Computed values

Compound  System  Theory  Remark  Result
α-cristobalite SiO2(101) surface with 4.9 single silanol groups per nm²  Si atom (bonded to 2 H, and to O of the surface) of intact adsorbed SiH2, coverage 0.61 × 10¹⁴ cm⁻²  r²SCAN ΔSCF on r²SCAN+rVV10 geometries  its lab check passed, but had no case like this; at best metastable, as a reacted form is lower  Si 2p3/2 binding energy (referenced to the vacuum level of the adsorbate-free surface, calibrated to one measured line) 106.05 eV; silicon 2p3/2 core-electron binding energy shift (ΔCEBE) from the same level in the substrate -2.59 eV; ΔBE_initial(Si 2p3/2) vs. substrate peak -2.19 eV; final-state contribution to the Si 2p3/2 core-level shift relative to the substrate peak -0.40 eV
(2×1)-reconstructed Si(100) surface with each dimer atom capped by one H  surface Si atom (bonded to H and 3 Si, and to B of the adsorbate; 0.1 Å below the adsorbate-free surface's top heavy atom) beside intact adsorbed BH3, coverage 0.85 × 10¹⁴ cm⁻²  HSE06 ΔSCF on r²SCAN+rVV10 geometries  its lab check passed, but had no case like this  Si 2p3/2 binding energy (referenced to the vacuum level of the adsorbate-free surface, calibrated to one measured line) 104.92 eV; silicon 2p3/2 core-electron binding energy shift (ΔCEBE) from the same level in the substrate 1.00 eV
Si0.5Ge0.5(100) with Si–OH and Ge–H on every dimer, alternating sides along the dimer row  surface Si atom (bonded to O, Si and Ge, and to O of the adsorbate; 1.5 Å below the adsorbate-free surface's top heavy atom) beside reacted CO2 (inserted into a surface Ge-Si bond), coverage 0.82 × 10¹⁴ cm⁻²  r²SCAN ΔSCF on r²SCAN+rVV10 geometries  one random arrangement of the alloy; other products may be lower  Si 2p3/2 binding energy (referenced to the vacuum level of the adsorbate-free surface, calibrated to one measured line) 105.42 eV; silicon 2p3/2 core-electron binding energy shift (ΔCEBE) from the same level in the substrate 1.79 eV; ΔBE_initial(Si 2p3/2) vs. substrate peak 1.04 eV; final-state contribution to the Si 2p3/2 core-level shift relative to the substrate peak 0.75 eV
bare, distorted (100) surface of cubic TaN  Si atom (in C3H9Si; bonded to 3 C, and to N of the surface) of reacted SiMe3(NMe2) (split into C3H9Si (on N) and C2H6N (on Ta)), coverage 0.65 × 10¹⁴ cm⁻²  r²SCAN ΔSCF on r²SCAN+rVV10 geometries  its lab check passed, but had no case like this; the thin slab distorts; the surface is metastable, as it has a lower form; the slab is probably too thin, so it may be 0.4 eV off; other products may be lower  EB(Si 2p3/2) (EF = 0, calibrated to one experimental line) 101.45 eV
bare monoclinic ZrO2(-111)  Si atom (bonded to 2 N and 2 C) of intact adsorbed SiMe2(NMe2)2, coverage 0.75 per nm²  HSE06 ΔSCF on r²SCAN+rVV10 geometries  its lab check passed, but had no case like this  Si 2p3/2 binding energy (referenced to the vacuum level of the adsorbate-free surface, calibrated to one measured line) 106.82 eV
(111)-oriented CoSi2 with a bare surface ending in the atomic planes Si, Co, Si  surface Si atom (bonded to 3 Co and 2 Si, and to O of the adsorbate; 0.2 Å below the adsorbate-free surface's top heavy atom) beside intact adsorbed CF3COOH, coverage 0.91 × 10¹⁴ cm⁻²  PBEsol ΔSCF on r²SCAN+rVV10 geometries  its lab check passed, but had no case like this; at best metastable, as a reacted form is lower  EB(Si 2p3/2) (EF = 0, calibrated to one experimental line) 99.90 eV; silicon 2p3/2 core-electron binding energy shift (ΔCEBE) from the same level in the substrate 0.32 eV
4H-SiC(0001) with each outermost Si capped by one OH  Si atom (in C3H9Si; bonded to 3 C, and to O of the surface) of the adsorbed product of the step O-H* + SiMe3(NMe2) → O-SiMe3* + HNMe2, coverage 1.02 × 10¹⁴ cm⁻²  HSE06 ΔSCF on r²SCAN+rVV10 geometries  its lab check passed, but had no case like this; an idealized termination; the product may have lower forms  Si 2p3/2 binding energy (referenced to the vacuum level of the adsorbate-free surface, calibrated to one measured line) 105.79 eV; silicon 2p3/2 core-electron binding energy shift (ΔCEBE) from the same level in the substrate 0.32 eV
clean (010) face of orthorhombic NiSi (Pnma, shortest axis b)  surface Si atom (bonded to 4 Ni and Si, and to O of the adsorbate; 0.1 Å above the adsorbate-free surface's top heavy atom) beside reacted SOCl2 (split into OS (on Ni and Si) and 2 × Cl (on Si)), coverage 0.89 × 10¹⁴ cm⁻²  PBEsol ΔSCF on r²SCAN+rVV10 geometries  its lab check passed, but had no case like this; the thin slab distorts; the surface is metastable, as it has a lower form; other products may be lower  EB(Si 2p3/2) (EF = 0, calibrated to one experimental line) 99.89 eV; silicon 2p3/2 core-electron binding energy shift (ΔCEBE) from the same level in the substrate 0.12 eV